Simulation summary

| Crystal | Space group | Case | Functional | Remark | Result |
|---|---|---|---|---|---|
| Nb6CN5 | P-6m2 | - | AM05 | - | density of states within about 0.4 eV of the Fermi level 0.312 states/eV per atom |
| HgZnSe2 | Cm | (010) surface, 8.3 Å film | r²SCAN | - | electron affinity 4.38 eV |
| orthorhombic Ca2Zn3GaGe4 | No. 21 | substitutional Hg impurity at the Zn site (HgZn) (4-fold site), 1 in 9 | r²SCAN | - | substitution energy 0.54 eV |
| rhombohedral BaAuO2 | No. 166 | - | SG4 | - | density of states within about 0.2 eV of the Fermi level 1.510 states/eV per atom; mean Fermi velocity 1.527 10⁵ m/s |
| tetragonal RhPd5(101) surface | No. 123 | 8.0 Å film | r2SCAN+SOC | doubtful: it includes the strain energy of another functional's geometry | surface energy 1.91 J/m2 |
| orthorhombic Sr2Ag2AsSb | No. 38 | - | r²SCAN | - | lattice constant a 8.542 Å; lattice constant b 4.667 Å; lattice constant c 8.081 Å; density 6.058 g/cm³; mean distance to the nearest neighbour 2.926 Å; mean distance from Sr to its 12 nearest neighbours 3.438 Å |
| rhombohedral YScCSe | No. 160 | neutral antisite Sc on the Y sublattice (ScY), 64-atom cell, from the pure elements | r²SCAN | - | formation energy 0.15 eV |
| Pt2CuIn4 | R-3m | (10-11) surface, 11.0 Å film | HSEsol | doubtful: it includes the strain energy of another functional's geometry | surface energy 0.87 J/m2 |